Calculated properties

We ran r2SCAN+U on CuNiF₅ (space group P1̄, No. 2) and found that its magnetisation is 0.28 T and its spin polarisation at Fermi level is 100 %.